DFT results

Compound, Symmetry, observed, Theory, Formation enthalpy [eV atom⁻¹]
V2O2(SO4)3, C2, -, r2SCAN+U+rVV10, -1.68
La2GaAlO6, R-3, -, r2SCAN, -3.29
Na2Pd3Si5, Ibam, -, r2SCAN, -0.33
rock salt TiC, Fm-3m, "formation enthalpy -184.1 kJ/mol, or -0.95401 eV/atom (NaCl type, 298 K)", r2SCAN+rVV10, -1.01
KB2O3F, P63, -, PBE, -2.52
Ba3AlAs3, Cmce, -, r2SCAN, -1.28
LiBaBr3, Pnma, -, HSEsol, -2.14
Sc6AlSn, P-6m2, -, PBE, -0.36
Rb3NCl6, Immm, -, r2SCAN, -1.39
BeV2O6, I4/mmm, -, r2SCAN, -2.58
NaBiMn2O6, R3, -, r2SCAN+rVV10, -1.88
Na5Cu2Ni3O10, C2/m, -, r2SCAN+U, -1.28
Ba2Cd2As3, C2/m, -, HSEsol, -0.92
KAuSe, Cmcm, -, PBE, -0.76
V5O4(PO4)2, P-1, -, r2SCAN+rVV10, -2.60
ZrCo2Si2, I4/mmm, -, PBE, -0.81
BaCoAl8, Fm-3m, -, PBE, -0.22
Pa2C2Te, P-3m1, -, r2SCAN, -0.79
SrCuTeF, P4/nmm, -, r2SCAN, -2.12
BaSrAgRuO5, Pmmm, -, r2SCAN, -1.87
Li2CoO3, Cmc21, -, r2SCAN+U, -1.55
Ti6AlGeH2, Fm-3m, -, PBEsol, -0.47
GdBrCl, P3m1, -, r2SCAN+rVV10, -2.19
CoMnF6, P-1, -, r2SCAN+U, -2.49
ScBr2Cl, C2/m, -, r2SCAN+rVV10, -2.13
La2AgFeO6, P21/c, -, r2SCAN+U, -2.41
NaYSe2, C2/m, -, r2SCAN, -1.95
LiFeSe2, Pna21, -, HSE06, -0.85
WOs2, Cmcm, -, PBE, 0.02
BiThTiTaO8, I-4, -, HSE06, -2.88
RbCa2BrF4, P4mm, -, r2SCAN+rVV10, -3.58
SrTiO3, Imma, SrTiO3 (Pm-3m): formation enthalpy -1672.4 kJ/mol (298 K), PBE, -3.14